An O vacancy (charge +1; spin moment 1 μB; 5.9 Å into the monoclinic HfO2 from the interface; nearest its centre are Hf at 2.1 Å, Hf at 2.2 Å and Hf at 2.2 Å) in a stack of HfO$_{2}$ (monoclinic, (001) orientation) on SiO$_{2}$ (amorphous) was studied in PBEsol on HSE06 geometries (remark: atoms' shifts narrowly missed their lab check; one small model of the interface), where its defect-induced Hf 4f BE shift in the initial-state approximation (one atom, 2.1 Å from the defect center) equals 0.27 eV, its initial-state ΔBE(Hf 4f) due to the defect (single atom, lower ΔBE of 2 site types 2.2 Å from defect center) equals 0.15 eV, its initial-state ΔBE(Hf 4f) due to the defect (single atom, higher ΔBE of 2 site types 2.2 Å from defect center) equals 0.35 eV, its defect-induced O 1s BE shift in the initial-state approximation (one atom, 2.3 Å from the defect center) equals 0.53 eV, its defect-induced O 1s BE shift in the initial-state approximation (one atom, 2.4 Å from the defect center) equals 0.39 eV and its defect-induced O 1s BE shift in the initial-state approximation (one atom, 2.5 Å from the defect center) equals 0.36 eV.
Cl on O's site (2.4 Å into the amorphous HfO2 from the electrode's outer plane; nearest its centre are Cl at 0.0 Å, Hf at 2.4 Å and Hf at 2.5 Å) in a stack of MIM capacitor with TiN(001) electrodes, amorphous HfO$_{2}$ and amorphous SiO$_{2}$ dielectrics and 1.7 added O per nm² was studied in PBEsol on r2SCAN geometries (remark: atoms' shifts narrowly missed their lab check; one small model of the interface; the stack has a lower, rebuilt form; includes a wider rearrangement of the stack), where its defect-induced Hf 4f BE shift in the initial-state approximation (one atom, 2.4 Å from the defect center) equals 0.10 eV, its defect-induced Hf 4f BE shift in the initial-state approximation (one atom, 2.5 Å from the defect center) equals 0.23 eV, its defect-induced O 1s BE shift in the initial-state approximation (one atom, 2.6 Å from the defect center) equals -0.15 eV, its defect-induced Ti 2p BE shift in the initial-state approximation (one atom, 2.7 Å from the defect center) equals -0.29 eV, its defect-induced O 1s BE shift in the initial-state approximation (one atom, 2.7 Å from the defect center) equals 0.12 eV and its defect-induced N 1s BE shift in the initial-state approximation (one atom, 2.9 Å from the defect center) equals 0.05 eV.
Within PBEsol on HSE06+D3(BJ) geometries, an O dangling bond (backed by one Hf) (charge +1; 2.5 Å into the amorphous HfO2 from the interface; nearest its centre are O at 0.0 Å, O at 1.4 Å and Hf at 2.0 Å) in a stack of amorphous HfO$_{2}$ film on a monolayer of WS$_{2}$ (remark: atoms' shifts narrowly missed their lab check; one small model of the interface; atoms move off their sites) is found to have a defect-induced Hf 4f BE shift in the initial-state approximation (one atom, 3.1 Å from the defect center) of 0.08 eV, a defect-induced O 1s BE shift in the initial-state approximation (one atom, 3.1 Å from the defect center) of 0.30 eV, an initial-state ΔBE(Hf 4f) due to the defect (single atom, lower ΔBE of 2 site types 3.2 Å from defect center) of 0.08 eV, an initial-state ΔBE(Hf 4f) due to the defect (single atom, higher ΔBE of 2 site types 3.2 Å from defect center) of 0.29 eV, a defect-induced Hf 4f BE shift in the initial-state approximation (one atom, 3.3 Å from the defect center) of 0.41 eV and an initial-state ΔBE(O 1s) due to the defect (single atom, lower ΔBE of 2 site types 3.4 Å from defect center) of 0.12 eV.